Calculations on an In atom (bonded to 6 O at 2.09 to 2.41 Å) in amorphous InGaZnO4 of low density (5.53 g/cm³) (defect-free, quenched sample 2) with r2SCAN (remark: such values missed their lab check, which had only other elements; a learned potential made the glass) yield a quadrupole coupling C_Q of ¹¹⁵In of 52 MHz and a field-gradient asymmetry η of 0.69.